{"formula": "Si(111) with a monolayer of H (one on each outermost Si atom)", "case": "etch step (*Si)SiBr3 + HCl(g) → *SiH + SiBr3Cl(g) (HCl breaking the last Si-Si back bond), simulation cell of 1.15 nm²", "xc": "HSE06-D3(BJ)//r2SCAN+rVV10", "remark": "r2SCAN+rVV10 missed its lab check on barriers", "activation energy from the adsorbed state [eV]": 2.37, "relative TS energy (separated reactants = 0) [eV]": 2.12, "reverse activation barrier with respect to the adsorbed final state [eV]": 2.53, "effective barrier (largest energy rise from an earlier to a later state along the pathway, including desorption) [eV]": 2.37}